Hg$_{4}$Hf$_{5}$N$_{4}$ in P$\bar{3}$m1 by r²SCAN -> magnetic moment 0.00 μB per atom
LiInOF$_{2}$ in Pnma by HSE06 -> calculated band gap 4.61 eV
InOCl in R3m by r2SCAN+rVV10 -> density 5.19 g/cm³, energy above competing phases 146 meV/atom, cohesive energy 3.84 eV/atom; vs lab value: InOCl (Pmmn): density 4.64 g/cm³
Sr3Pd in Pnma by r2SCAN+rVV10 -> density 3.98 g/cm³, energy above competing phases 13 meV/atom, cohesive energy 2.89 eV/atom, states at Fermi level 0.55 per eV per atom